First-principles data

- Y4SbAs3 (Pm-3m, #221): DFT-PBEsol formation energy from the elements -1.46 eV atom⁻¹
- Ru3CoNi2 (Pmmm, #47): DFT-PBEsol mean density of states in a window of roughly ±0.2 eV centred on EF 1.332 states/eV per atom, electron spin polarization in an energy window around EF -9.21 %, G_VRH 143.9 GPa, Hill-averaged Young's modulus 370.1 GPa, largest atomic spin magnetic moment 0.956 μ_B, isotropic Poisson ratio (VRH) 0.286
- K2CaCdBi2 (P-4m2): DFT (r2SCAN) lowest zone-centre optic mode frequency (negative when imaginary) 54.80 1/cm, average κL at room temperature 1.247 W/(m K), lattice thermal conductivity κ⊥ (normal to c) at room temperature 1.520 W/(m K), c-axis lattice thermal conductivity at room temperature 0.699 W/(m K), isotopically pure lattice thermal conductivity κ_pure at room temperature, averaged over x, y and z 1.252 W/(m K)
- CdZn4Te5 (Imm2, #44): DFT-PBEsol harmonic average of the effective mass of holes over crystal directions 0.201 m₀, G_VRH 21.59 GPa, Hill-averaged Young's modulus 56.33 GPa, isotropic Poisson ratio (VRH) 0.305, polycrystalline longitudinal sound velocity 3.647 km s⁻¹
- CuInSn (P4/nmm, #129): HSE12 mean density of states in a window of roughly ±0.2 eV centred on EF 0.322 states/eV per atom
- TiMn2Ga (Fm-3m, #225), -2.4% biaxial strain in the (001) plane: MGGAC (remark: doubtful) calculated energy gap 0.00 eV
- NiCu (C2/m): hybrid DFT (HSE06) calculated energy gap 0.00 eV
- Li2TiO3 (Imm2, #44): TM calculated energy gap 2.49 eV
- GaAl3AsSb3 (R3m, #160), +3% uniaxial strain along [1-100]: PBEsol0 calculated lowest direct bandgap 1.241 eV
- Ca3Cd2Se4Te (Cm, #8): GW (G0W0@r²SCAN) calculated energy gap 2.25 eV
- RhPt3 (Pmmm, #47): r²SCAN+rVV10 (remark: doubtful) Fermi-surface average of vF 3.151 10⁵ m/s
- Sc3Au2Zn (P4/mmm): AM05 mean density of states in a window of roughly ±0.2 eV centred on EF 0.795 states/eV per atom